Computed values

[optB86b-vdW] ZrSSe on ZrS2 with the Se plane at the interface (Se-Zr-S upward), AbC BcA stacking, bottom-up stacking notation, uppercase anions, strained into a commensurate 1×1 cell (remark: not checked against measurements): out-of-plane potential difference (top minus bottom, in vacuum) = 52.5 mV, interlayer shear phonon frequency with the layers treated as rigid = 11.6 1/cm, rigid-layer breathing mode frequency = 36.1 1/cm